Calculated properties

formula & space group & case & functional & result \\
\hline
Ti3CN2 & P-3m1 & on the lattice of Hf3CN2 & PBE & mean distance to the nearest neighbour 2.258 Å; mean distance from the Ti site to its 6 nearest neighbours 2.289 Å \\
Cd8SSe7 & Pm & +4.5% shear strain between [100] and [001] & PBEsol & mean distance to the nearest neighbour 2.608 Å; shortest distance from Se to its first shell of neighbours 2.626 Å; longest distance from Se to its first shell of neighbours 2.656 Å \\
Cd$_{3}$SeTe$_{2}$ & P3m1 & uniaxially strained by +1% along [1$\bar{1}$00], zero transverse strain & PBE & mean distance to the nearest neighbour 2.781 Å; shortest distance from Te to its first shell of neighbours 2.846 Å; longest distance from Te to its first shell of neighbours 2.872 Å \\
NbSe$_{2}$ & - & ultrathin sheet, strained +0.75% along both in-plane axes & LDA & mean distance to the nearest neighbour 2.580 Å; height between the outermost atoms 3.314 Å; shortest distance from Se to its first shell of neighbours 2.580 Å; longest distance from Se to its first shell of neighbours 2.580 Å \\
V$_{3}$HfSe$_{8}$ & P1 & fixed HfZr$_{3}$Se$_{8}$ cell & PBEsol & mean distance to the nearest neighbour 2.553 Å; mean distance from the V site to its 7 nearest neighbours 2.665 Å \\
AlGa$_{3}$In$_{2}$N$_{6}$ & Cm & ε$_{biax}$ = +3% in the (001) plane, all other strains zero & PBEsol & mean distance to the nearest neighbour 1.994 Å; shortest distance from Ga to its first shell of neighbours 1.953 Å; longest distance from Ga to its first shell of neighbours 2.068 Å \\
CrAuTe$_{2}$ & P$\bar{3}$m1 & ε$_{biax}$ = +2% in the (11$\bar{2}$0) plane, all other strains zero & PBE & mean distance to the nearest neighbour 2.880 Å; shortest distance from Te to its first shell of neighbours 2.837 Å; longest distance from Te to its first shell of neighbours 3.051 Å \\
Sn$_{2}$TiS$_{4}$Se$_{2}$ & P3m1 & strained +4.5% in shear between [1$\bar{1}$00] and [0001] & r2SCAN+D3(BJ) & mean distance to the nearest neighbour 2.544 Å; shortest distance from Ti to its first shell of neighbours 2.446 Å; longest distance from Ti to its first shell of neighbours 2.599 Å \\
NbNaO$_{3}$ & R3m & strained +2.25% in shear between [1$\bar{1}$00] and [11$\bar{2}$0] & PBEsol & mean distance to the nearest neighbour 2.013 Å; shortest distance from Nb to its first shell of neighbours 1.877 Å; longest distance from Nb to its first shell of neighbours 2.110 Å \\
Sr3ZrTi2O9 & Cmmm & -2.25% biaxial strain in the (001) plane, other dimensions held & r2SCAN & mean distance to the nearest neighbour 2.082 Å; shortest distance from Ti to its first shell of neighbours 1.893 Å; longest distance from Ti to its first shell of neighbours 2.008 Å \\
ScBN$_{2}$ & P$\bar{3}$m1 & fixed AlBN$_{2}$ cell & rev-vdW-DF2 & mean distance to the nearest neighbour 1.788 Å; mean distance from the Sc site to its 3 nearest neighbours 1.912 Å \\
ordered In0.5Al0.5GaAsBi & Pm, No. 6 & shear strain of +2.4% between the [001] and [010] directions & PBEsol & mean distance to the nearest neighbour 2.552 Å; shortest distance from Al to its first shell of neighbours 2.474 Å; longest distance from Al to its first shell of neighbours 2.735 Å \\
AlGa$_{3}$O$_{6}$ & Cm & strained +2.25% in shear between [100] and [010] & PBEsol & mean distance to the nearest neighbour 1.856 Å; shortest distance from O to its first shell of neighbours 1.834 Å; longest distance from O to its first shell of neighbours 2.078 Å \\
LiAgO & P6$_{3}$/mmc & fixed NaLiO cell & LDA & mean distance to the nearest neighbour 2.078 Å; mean distance from the Ag site to its 12 nearest neighbours 2.479 Å \\
AuNi$_{3}$ & Cmmm & fixed Ni$_{3}$Cu cell & PBE & mean distance to the nearest neighbour 2.347 Å; mean distance from the Au site to its 10 nearest neighbours 2.536 Å \\
PbSnBr$_{4}$ & P2/m & strained +3.6% in shear between [010] and [001] & rev-vdW-DF2 & mean distance to the nearest neighbour 3.015 Å; shortest distance from Pb to its first shell of neighbours 3.042 Å; longest distance from Pb to its first shell of neighbours 3.067 Å \\